Calculated properties

[HSE06 hybrid DFT] a Si dangling bond (backed by three O) with Al in place of the Si near the interface of SiO2 on Si0.75Ge0.25(001) strained to Si, 3.6 Å into the amorphous SiO2 from interface 2 (remark: one site in one model; a hybrid's energy for a metal is a doubtful reference; not checked against measurements): passivation reaction energy (negative if exothermic) exchanging atoms with fcc Al and Si (Fermi level at mid-gap of Si0.75Ge0.25) = -2.11 eV